Computed values

Compound; Symmetry; System; lab value; Method; Result
rhombohedral La₃Au₃Sb₂AsH₃; R3; -; -; r2SCAN; "crystallographic density D_x 9.069 g/cc; mean nearest-neighbor separation 2.202 Å; lattice parameter along the a axis 7.782 Å; lattice parameter c 13.92 Å; average Sb-site bond length (3 nearest neighbors) 2.758 Å"
cubic MgPb₃Se₄; P-43m; -; -; PBEsol; "crystallographic density D_x 5.630 g/cc; mean nearest-neighbor separation 2.730 Å; lattice parameter along the a axis 6.571 Å; average Pb-site bond length (4 nearest neighbors) 2.932 Å"
rhombohedral IrCoSi₄; R-3m; -; -; r2SCAN; "crystallographic density D_x 7.257 g/cc; mean nearest-neighbor separation 2.332 Å; lattice parameter along the a axis 3.844 Å; lattice parameter c 38.99 Å; average Ir-site bond length (8 nearest neighbors) 2.452 Å"
trigonal ScNbN₂; P-3m1; -; -; r2SCAN; "crystallographic density D_x 6.270 g/cc; mean nearest-neighbor separation 2.200 Å; lattice parameter along the a axis 3.093 Å; lattice parameter c 21.21 Å"
monoclinic HfSi₃O₈; P2/m; -; -; r2SCAN; "crystallographic density D_x 6.081 g/cc; mean nearest-neighbor separation 1.811 Å; lattice parameter along the a axis 4.323 Å; unit-cell edge length b 2.808 Å; lattice parameter c 8.789 Å; cell angle beta (conventional cell) 90.23 °"
Cd7S5SeTe; R3m; -; -; r2SCAN; "crystallographic density D_x 6.272 g/cc; mean nearest-neighbor separation 2.766 Å; lattice parameter along the a axis 3.940 Å; lattice parameter c 68.16 Å; average Cd-site bond length (6 nearest neighbors) 2.797 Å"
CdTa2O6; P42/mnm; -; -; PBEsol; "crystallographic density D_x 8.470 g/cc; mean nearest-neighbor separation 2.013 Å; lattice parameter along the a axis 4.869 Å; lattice parameter c 9.433 Å; average Cd-site bond length (6 nearest neighbors) 2.288 Å"
orthorhombic Zr₂MnIr₂NiAl₂; Fmm2; -; -; r2SCAN; "crystallographic density D_x 10.22 g/cc; mean nearest-neighbor separation 2.625 Å; lattice parameter along the a axis 8.609 Å; unit-cell edge length b 8.740 Å; lattice parameter c 12.69 Å; average Ni-site bond length (14 nearest neighbors) 2.870 Å"
rock salt GaN; Fm-3m; +0.75% biaxial strain in the (110) plane; unstrained GaN (wurtzite, P63mc): density = 6.15 g/cm³; HSE06; "crystallographic density D_x 7.372 g/cc; mean nearest-neighbor separation 2.109 Å; shortest Ga–X distance (X in the first shell) 2.109 Å; distance from Ga to its farthest first-shell neighbor 2.120 Å; ε_⊥ (normal to the (110) plane) -0.323 %"
tetragonal HfAgF₆; P4/mmm; P4/mmm order with 33% unlike pairs; -; PBEsol; "crystallographic density D_x 4.226 g/cc; mean nearest-neighbor separation 1.995 Å"
cubic SrPd₅; F-43m; -; SrPd5 (Cu5Ca type, P6/mmm): density = 9.266 g/cm³; PBEsol; "crystallographic density D_x 9.820 g/cc; mean nearest-neighbor separation 2.789 Å; lattice parameter along the a axis 7.484 Å; first-shell ⟨d⟩ at the Pd site 2.842 Å"
orthorhombic Al₈P₅As₃; Amm2; -; -; HSE06; "crystallographic density D_x 2.889 g/cc; mean nearest-neighbor separation 2.394 Å; lattice parameter along the a axis 3.926 Å; unit-cell edge length b 7.853 Å; lattice parameter c 22.20 Å; average As-site bond length (4 nearest neighbors) 2.441 Å"